Simulation summary

Calculations on Sr3PrMg8P8O32 in P3 with PBE0 (remark: 4f moments left out; the magnetic order is undecided) yield a magnetic moment per atom of 0.02 μB/atom.

With r2SCAN meta-GGA, we obtain for Th2S3 in Pnma (remark: the magnetic order is undecided) a magnetic moment per atom of 0.06 μB/atom.

Calculations on ordered Sr0.5Ca0.5Ag in Pmma with r2SCAN meta-GGA yield a magnetic moment per atom of 0.00 μB/atom.

Calculations on Cu3RuO6 in R-3 with r2SCAN meta-GGA yield a magnetic moment per atom of 0.10 μB/atom.

Calculations on MoW7Na4K4O24 in P4mm with r²SCAN+rVV10 (remark: the magnetic order is undecided) yield a magnetic moment per atom of 0.04 μB/atom.

Calculations on Cu4Dy4K2S9 in C2/m with r2SCAN meta-GGA (remark: 4f moments left out) yield a magnetic moment per atom of 0.00 μB/atom.

Calculations on Zn8PdAl15O32 in C2/m with r²SCANh (remark: the magnetic order is undecided) yield a magnetic moment per atom of 0.02 μB/atom.

With r2SCAN meta-GGA, we obtain for CoTmB in P4/nmm (remark: 4f moments left out) a magnetic moment per atom of 0.00 μB/atom.

Calculations on WBi8Sb3S16Br4 in P-1 with r²SCAN+rVV10 yield a magnetic moment per atom of 0.00 μB/atom.

With r2SCAN meta-GGA, we obtain for GaMn3V2 in P-3m1 a magnetic moment per atom of 0.73 μB/atom.

With r2SCAN meta-GGA, we obtain for In4HgSb4Te in R3m a magnetic moment per atom of 0.00 μB/atom.

Calculations on Y4GeS3 in R-3m with r²SCAN+rVV10 yield a magnetic moment per atom of 0.00 μB/atom.

Calculations on GdFeSi in P4/nmm with r2SCAN meta-GGA yield a magnetic moment per atom of 1.80 μB/atom. In experiments on it, the saturation moment per atom is 2.37 μB (PbFCl type).

With HSE06 hybrid DFT, we obtain for NiLiSbO4 in Imma a magnetic moment per atom of 0.00 μB/atom.

With r²SCAN+rVV10, we obtain for Bi4Ti in P4/mcc a magnetic moment per atom of 0.00 μB/atom.

Calculations on MoEuO4 in I41/a with r2SCAN meta-GGA yield a magnetic moment per atom of 1.17 μB/atom.